{"formula": "Y2SiTe", "sg": "I41/amd", "xc": "r2SCAN+rVV10", "compression modulus [GPa]": 66}